First-principles data

Calculations on Ba3Cd2P4 (space group C2/m) with HSE06 hybrid DFT yield a calculated band gap of 0.00 eV. Calculations on In₂B₃N₄As (space group Imm2) ((001) biaxial strain, ε∥ = +4.5%, ε⊥ = 0) with r2SCAN+D3(BJ) (remark: doubtful: the k-mesh, or the interpolation on it, may be too coarse) yield a density of states within about 0.2 eV of the Fermi level of 0.217 states/eV per atom. Calculations on Co₅RuCu (space group I4mm) with SevenNet-0 (machine-learned potential) yield a lowest optical phonon at the zone centre (negative if imaginary) of 54.09 cm⁻¹. With DFT-LDA, we obtain for NGO (NdGaO₃) (space group Pm3̄m) a magnetic moment of 0.60 μB/atom. With vdW-DF-cx+U, we obtain for Gd₃AlO (space group P4̄m2) (at 1.5 GPa) a density of states within about 0.4 eV of the Fermi level of 0.501 states/eV per atom and a largest spin moment on one atom of 6.976 μB. With GLLB-SC, we obtain for Zn₄SeTe₂S (space group Cm) (+1.6% strain applied along the [001] axis) a calculated band gap of 1.50 eV. Calculations on MoRuCo (space group Amm2) with LAK yield a density of states within about 0.2 eV of the Fermi level of 0.858 states/eV per atom. Calculations on TiRuSi (space group Pnma) (+2% [010] uniaxial strain, lateral dimensions fixed) with DFT (PBEsol) yield an energy relative to the unstrained cell of 4.993 meV/atom and a uniaxial stress, positive in tension of 5.641 GPa. Calculations on Sn₃Cd₃SSe₅ (space group P3m1) with PET-OMat-S (machine-learned potential) yield a volume of 33.2 Å³/atom. Calculations on Al₂PAs (space group Pmn2₁) (+2.4% [010] uniaxial strain, lateral dimensions fixed) with GW (G0W0@HSE06) yield a calculated band gap of 2.32 eV. Calculations on MgPb₃S₂SeTe (space group I4mm) (+1.6% [110] uniaxial strain, lateral dimensions fixed) with r2SCAN meta-GGA yield a median energy of the optical transitions of 3.272 eV, an energy relative to the unstrained cell of 1.725 meV/atom and a uniaxial stress, positive in tension of 1.255 GPa. With vdW-DF-cx, we obtain for Ti₄MoGa (space group P4/mcc) (remark: doubtful: it includes the strain energy of another functional's geometry) a formation energy of -0.06 eV/atom.